Simulation summary

Na2Ba2O3 in R-3m by r2SCAN+rVV10 => ρ 5.03 g/cm³, cohesive energy Ec 4.37 eV per atom
Y2Sc2C3 in I213 by r2SCAN+rVV10 => ρ 4.55 g/cm³, signed distance to the hull of all other phases (positive above) 70 meV per atom, cohesive energy Ec 6.24 eV per atom